Calculated properties

* Mo(110) (clean surface), reaction Mo-[C3H7Si]* + MoO2Cl2 → Mo-MoOCl2(O[C3H7Si])* at a full inhibitor layer of trichloro(propyl)silane (bound by Si(nPr)Cl3 → SiC3H7* + 3 Cl*; 2.0 per nm²), surface cell area 1.54 nm², p = 10 Pa: transition-state theory on rev-vdW-DF2//r2SCAN+rVV10 (remark: not checked against measurements; from a constrained structure, not a true saddle; the top may be a constrained point on the way into the layer; with estimated vibrations) log10 k_fwd (k_fwd in s⁻¹, adsorbed reactant) at 400 °C 10.8
* amorphous SiO₂ surface bearing 4.1 OH groups per nm², reaction O-[C3H9Si]* + HfCp2Me2 → O-Hf(C5H5)2Me* + [C3H9Si]Me (HfCp2Me2 = bis(cyclopentadienyl)dimethylhafnium) at a full inhibitor layer of (dimethylamino)trimethylsilane (bound by SiMe3(NMe2) + H* → SiC3H9* + C2H7N; 2.8 per nm²), less one molecule per cell,, surface cell area 1.45 nm², p = 10 Pa: transition-state theory on HSE06-D3(BJ)//r2SCAN+rVV10 (remark: not checked against measurements; an unconfirmed saddle; one patch of a glass that a learned potential made; the slab has a lower form; with estimated vibrations) log10 k_fwd (k_fwd in s⁻¹, adsorbed reactant) at 250 °C -8.5
* W(110) (clean surface), reaction C4H12NSi* + H2O → C4H13NSi + OH* at a full inhibitor layer of bis(dimethylamino)dimethylsilane (bound by SiMe2(NMe2)2 → SiC4H12N* + C2H6N*; 1.3 per nm²), surface cell area 1.48 nm², p = 10 Pa: transition-state theory on rev-vdW-DF2//r2SCAN+rVV10 (remark: r2SCAN+rVV10 missed its lab check on layers' densities and losses; the products lie above the transition state; with estimated vibrations) log10 k_fwd (k_fwd in s⁻¹, adsorbed reactant) at 250 °C 11.8
* amorphous HfO2 with 6.7 OH per nm², reaction O-H* + HfCp(OMe)3 → O-Hf(OMe)3* + CpH (HfCp(OMe)3 = (cyclopentadienyl)trimethoxohafnium), 1.19 nm² cell, gas at 10 Pa: transition-state theory on ωB97M-V//r2SCAN+rVV10 (remark: r2SCAN+rVV10 missed its lab check on sticking probabilities; one patch of a glass that a learned potential made; with estimated vibrations) log10 k_fwd (k_fwd in s⁻¹, adsorbed reactant) at 250 °C 0.0
* amorphous TiO₂ surface bearing 4.1 OH groups per nm², reaction C5H13O2Si* + H2 → C5H14O2Si + H* at a full inhibitor layer of trimethoxy(propyl)silane (bound by Si(nPr)(OMe)3 + H* → SiC5H13O2* + CH4O; 2.0 per nm²), surface cell area 1.46 nm², p = 10 Pa: transition-state theory on HSE06-D3(BJ)//r2SCAN+rVV10 (remark: r2SCAN+rVV10 missed its lab check on layers' densities and losses; one patch of a glass that a learned potential made) log10 k_fwd (k_fwd in s⁻¹, adsorbed reactant) at 250 °C -9.5
* Ru(0001) (clean surface), reaction Ru(dmbd)(CO)3 → Ru(dmbd)(CO)2* + CO* (Ru(dmbd)(CO)3 = tricarbonyl(2,3-dimethylbutadiene)ruthenium) at a full inhibitor layer of (dimethylamino)trimethylsilane (bound by SiMe3(NMe2) → SiC5H14N* + ½ H2; 1.9 per nm²), surface cell area 1.57 nm², p = 10 Pa: transition-state theory on optB88-vdW//r2SCAN+rVV10 (remark: not checked against measurements; from a constrained structure, not a true saddle; the inhibitors move aside, over an unknown barrier; the rate leaves out the wait in a deeper state, so may be far too fast; the top may be a constrained point on the way into the layer; with estimated vibrations) log10 k_fwd (k_fwd in s⁻¹, adsorbed reactant) at 250 °C 1.3
* NH₂/NH-terminated amorphous Si₃N₄ (4.3 NH₂/nm², 4.3 NH/nm²), reaction RuCpEt(CO)2 → Ru(C5H5)Et(CO)* + CO (RuCpEt(CO)2 = dicarbonyl(cyclopentadienyl)(ethyl)ruthenium) at a full inhibitor layer of acetic acid (bound by AcOH + NH2* → C2H3O2* + NH3; 4.3 per nm²), less one molecule per cell,, surface cell area 1.16 nm², p = 10 Pa: transition-state theory on HSE06-D3(BJ)//r2SCAN+rVV10 (remark: not checked against measurements; an unconfirmed saddle; its edge-sharing tetrahedra may be unusually reactive; one patch of a glass that a learned potential made; the slab has a lower form; with estimated vibrations) log10 k_fwd (k_fwd in s⁻¹, adsorbed reactant) at 250 °C -9.8
* Cu(111) (clean surface), reaction Hf(NMe2)4 → Hf(NMe2)3* + NMe2* (Hf(NMe2)4 = tetrakis(dimethylamido)hafnium) at a full inhibitor layer of pyridine (bound by pyridine → C5H4N* + ½ H2; 4.7 per nm²), less one molecule per cell,, surface cell area 1.48 nm², p = 10 Pa: transition-state theory on rev-vdW-DF2//r2SCAN+rVV10 (remark: not checked against measurements; from a constrained structure, not a true saddle; the inhibitors move aside, over an unknown barrier; with estimated vibrations) log10 k_fwd (k_fwd in s⁻¹, adsorbed reactant) at 250 °C -18.4